We ran r2SCAN+rVV10 on a surface Ru atom (bonded to 9 Ru, and to S of the adsorbate; level with the adsorbate-free surface's top heavy atom) beside intact adsorbed thiophene on clean Ru(0001) (adsorbed at a surface density of 0.99 × 10¹⁴ per cm²) (remark: at best metastable, as a reacted form is lower) and found that its lower end of the Ru–Ru bond-length range is 2.60 Å, its maximum bond distance r$_{max}$(Ru–Ru) is 2.73 Å and its ruthenium–sulfur bond distance to the adsorbate is 2.35 Å.